## AgHf on amorphous ZrO2
DFT (r2SCAN) results
remark: a learned potential made the glass; this method failed a lab check: effective work function on HfO₂
metal gate effective work function: 3.697 eV

## V<sub>3</sub>Mo gate on amorphous Al<sub>2</sub>O<sub>3</sub>
DFT (r2SCAN) results
remark: a learned potential made the glass; this method failed a lab check: effective work function on HfO₂
metal gate effective work function: 3.916 eV

## Cd<sub>3</sub>Pb gate on amorphous Al<sub>2</sub>O<sub>3</sub>
DFT (r2SCAN) results
remark: a learned potential made the glass; this method failed a lab check: effective work function on HfO₂
metal gate effective work function: 3.937 eV

## crystalline Ti3ZrN4 on amorphous Al2O3
DFT (r2SCAN) results
remark: a learned potential made the glass; this method failed its lab check
metal gate effective work function: 3.117 eV

## crystalline W3MoN4 on amorphous ZrO2
DFT (r2SCAN) results
remark: a learned potential made the glass; this method failed its lab check
metal gate effective work function: 3.925 eV

## crystalline Hf<sub>3</sub>Ta gate on amorphous HfSiO<sub>4</sub>, with 7 O/nm² at the interface
DFT (r2SCAN) results
remark: a learned potential made the glass; this method failed its lab check
metal gate effective work function: 3.920 eV

## crystalline NbTi gate on amorphous HfO<sub>2</sub>, with 7 O/nm² at the interface
DFT (r2SCAN) results
remark: a learned potential made the glass; this method failed its lab check
metal gate effective work function: 3.746 eV

## Au on amorphous ZrO2
DFT (r2SCAN) results
remark: a learned potential made the glass; this method failed a lab check: effective work function on HfO₂
metal gate effective work function: 4.901 eV

## W3Ag on amorphous SiO2
DFT (r2SCAN) results
remark: a learned potential made the glass
metal gate effective work function: 3.926 eV
work function of the separated electrode: 3.939 eV
work of separation with slabs frozen at the interface geometry: 1.019 J m-2

## crystalline NiRh gate on amorphous HfO<sub>2</sub>, with 2 O/nm² at the interface
DFT (r2SCAN) results
remark: a learned potential made the glass; this method failed its lab check
metal gate effective work function: 5.135 eV

## CaSr gate on amorphous ZrO<sub>2</sub>
DFT (r2SCAN) results
remark: a learned potential made the glass; this method failed a lab check: effective work function on HfO₂
metal gate effective work function: 3.540 eV

## W<sub>3</sub>Al gate on amorphous HfO<sub>2</sub>
DFT (r2SCAN) results
remark: a learned potential made the glass; this method failed a lab check: effective work function on HfO₂
metal gate effective work function: 3.657 eV

## Ba<sub>3</sub>Ir gate on amorphous ZrO<sub>2</sub>
DFT (r2SCAN) results
remark: a learned potential made the glass; this method failed a lab check: effective work function on HfO₂
metal gate effective work function: 3.563 eV

## largely disordered NbTl on amorphous ZrO2
DFT (r2SCAN) results
remark: a learned potential made the glass; this method failed its lab check
metal gate effective work function: 3.849 eV

## crystalline TaWN<sub>2</sub> gate on amorphous Al<sub>2</sub>O<sub>3</sub>
DFT (r2SCAN) results
remark: a learned potential made the glass; this method failed its lab check
metal gate effective work function: 4.983 eV

## largely disordered CuZr gate on amorphous ZrO<sub>2</sub>, with 4.5 O/nm² at the interface
DFT (r2SCAN) results
remark: a learned potential made the glass; this method failed its lab check
metal gate effective work function: 3.511 eV

## crystalline ZrC on amorphous HfSiO4 with 7 O/nm² between them
DFT (r2SCAN) results
remark: a learned potential made the glass; this method failed its lab check
metal gate effective work function: 3.932 eV

## Zr<sub>3</sub>Pd gate on amorphous Al<sub>2</sub>O<sub>3</sub>
DFT (r2SCAN) results
remark: a learned potential made the glass; this method failed a lab check: effective work function on HfO₂
metal gate effective work function: 3.867 eV

## CoSb gate on amorphous ZrO<sub>2</sub>
DFT (r2SCAN) results
remark: a learned potential made the glass; this method failed a lab check: effective work function on HfO₂
metal gate effective work function: 4.691 eV

## HfZr gate on amorphous Al<sub>2</sub>O<sub>3</sub>
DFT (r2SCAN) results
remark: a learned potential made the glass; this method failed a lab check: effective work function on HfO₂
metal gate effective work function: 3.693 eV

## AlPb gate on amorphous ZrO<sub>2</sub>
DFT (r2SCAN) results
remark: a learned potential made the glass; this method failed a lab check: effective work function on HfO₂
metal gate effective work function: 3.739 eV

## crystalline Zr<sub>3</sub>TaN<sub>4</sub> gate on amorphous ZrO<sub>2</sub>, with 2 O/nm² at the interface
DFT (r2SCAN) results
remark: a learned potential made the glass; this method failed its lab check
metal gate effective work function: 3.725 eV

## crystalline NbTaN<sub>2</sub> gate on amorphous Al<sub>2</sub>O<sub>3</sub>, with 7 O/nm² at the interface
DFT (r2SCAN) results
remark: a learned potential made the glass; this method failed its lab check
metal gate effective work function: 5.893 eV

## crystalline Ni3Ir on amorphous HfSiO4
DFT (r2SCAN) results
remark: a learned potential made the glass; this method failed its lab check
metal gate effective work function: 5.019 eV

## crystalline Zr<sub>3</sub>Ag gate on amorphous Al<sub>2</sub>O<sub>3</sub>
DFT (r2SCAN) results
remark: a learned potential made the glass; this method failed its lab check
metal gate effective work function: 3.758 eV

## crystalline WZrC<sub>2</sub> gate on amorphous HfO<sub>2</sub>, with 2 O/nm² at the interface
DFT (r2SCAN) results
remark: a learned potential made the glass; this method failed its lab check
metal gate effective work function: 4.760 eV

## largely disordered AuCr gate on amorphous Al<sub>2</sub>O<sub>3</sub>
DFT (r2SCAN) results
remark: a learned potential made the glass; this method failed its lab check
metal gate effective work function: 4.427 eV

## NbSb gate on amorphous ZrO<sub>2</sub>
DFT (r2SCAN) results
remark: a learned potential made the glass; this method failed a lab check: effective work function on HfO₂
metal gate effective work function: 4.366 eV

## crystalline CdW gate on amorphous HfO<sub>2</sub>
DFT (r2SCAN) results
remark: a learned potential made the glass; this method failed its lab check
metal gate effective work function: 3.839 eV

## crystalline ZrN gate on amorphous ZrO<sub>2</sub>, with 7 O/nm² at the interface
DFT (r2SCAN) results
remark: a learned potential made the glass; this method failed its lab check
metal gate effective work function: 4.247 eV

## crystalline Ti3Cd on amorphous HfO2 with 4.5 O/nm² between them
DFT (r2SCAN) results
remark: a learned potential made the glass; this method failed its lab check
metal gate effective work function: 3.633 eV

## crystalline HfMo gate on amorphous HfO<sub>2</sub>, with 7 O/nm² at the interface
DFT (r2SCAN) results
remark: a learned potential made the glass; this method failed its lab check
metal gate effective work function: 3.650 eV